DFT results

RuMo3Si8 in Cmmm, neutral Mo vacancy (site 1 of 2), 24-atom cell, from the pure elements
functional: WC
remark: doubtful: it includes the strain energy of another functional's geometry
defect formation energy: 2.11 eV

trigonal Cd4SSe3 in P3m1, trigonal, Bi_Se (site 2 of 3), 1 in 12
functional: r2SCAN
energy of substitution: 2.70 eV

InGaBAs3 in P3m1, neutral Ga interstitial, 24-atom cell
functional: PBEsol
maximum displacement of a host atom from its unrelaxed position: 3.007 angstrom

tetragonal HfO2 in P42/nmc, tetragonal, (100) surface, 14.4 Å film
functional: PBE
calculated direct gap E_g,dir: 3.771 eV
experiment: bulk HfO2 (phase not stated): smallest direct gap = 5.9 eV

LuNbO4 in P21, (001) surface, 16.0 Å film
functional: LAK
ionization potential: 4.11 eV

β-KBiS2, (10-10) surface, 6.0 Å film
functional: r2SCAN
γ_surf: 0.76 J/m²

trigonal Li2HfF6 in P-31m, trigonal, (10-10) surface, 4.3 Å film
functional: HSE06@PBE
calculated direct gap E_g,dir: 9.510 eV

monoclinic Na9Sb2P in C2/m, monoclinic, Te_Sb, 1 in 4
functional: PBE
remark: doubtful
total spin magnetic moment of the cell: 0.015 μ_B
max. atomic spin moment m_s: 0.001 μ_B